Simulation summary

[HISS] HfZrIr6 in P4/mmm: average DOS within approximately ±0.4 eV of the Fermi level = 0.432 states/eV per atom
[r²SCAN] Hf3Ti2VN6 in P3m1, trigonal: average DOS within approximately ±0.4 eV of the Fermi level = 0.450 states/eV per atom
[r²SCAN] Ti2NbTa2C5 in R-3m, rhombohedral, Mg atom occupying a Ti lattice site (MgTi), 1-in-8 replacement: average DOS within approximately ±0.4 eV of the Fermi level = 0.262 states/eV per atom
[HSE] Cr3Si-type Ta3Pt, neutral Pt vacancy (VPt), periodic cell with 32 atoms: average DOS within approximately ±0.4 eV of the Fermi level = 0.714 states/eV per atom
[DFT-LDA] Li3Ag2Cu in Amm2, orthorhombic: average DOS within approximately ±0.4 eV of the Fermi level = 0.310 states/eV per atom
[GGA-PBEsol] Ti3CN2 in P21/m, Si substituting for C, 1 in 4: average DOS within approximately ±0.4 eV of the Fermi level = 0.377 states/eV per atom
[GGA-PBEsol] SrPtIn4 in Cmcm, orthorhombic: average DOS within approximately ±0.4 eV of the Fermi level = 0.370 states/eV per atom
[r²SCAN+rVV10] Ca2MgCu2 in P-3m1, trigonal, Al atom occupying a Mg lattice site (AlMg), 1-in-6 replacement: average DOS within approximately ±0.4 eV of the Fermi level = 0.627 states/eV per atom
[GGA-PBEsol] Y4SiSeS2 in P2/m, monoclinic, N atom occupying a S lattice site (NS) (site 1 of 2), 12.5% N doping: average DOS within approximately ±0.4 eV of the Fermi level = 0.312 states/eV per atom
[HISS] La3Ru2Sn7 in P2/m, monoclinic, Sb atom occupying a Sn lattice site (SbSn) (site 3 of 4), 1-in-14 replacement: average DOS within approximately ±0.4 eV of the Fermi level = 0.455 states/eV per atom
[r²SCAN+SOC] Pt2Sn3 in P6_3/mmc, hexagonal, Cu atom occupying a Pt lattice site (CuPt), 25% Cu doping: average DOS within approximately ±0.4 eV of the Fermi level = 0.312 states/eV per atom
[r²SCAN] ZrFeP in Pnma, orthorhombic: average DOS within approximately ±0.4 eV of the Fermi level = 0.651 states/eV per atom, GH = 129.3 GPa, aggregate Young's modulus Y (VRH) = 321.9 GPa, Poisson's ratio νH in the Hill approximation = 0.245, polycrystalline longitudinal sound velocity = 7.326 km/s, isotropic aggregate VS = 4.256 km/s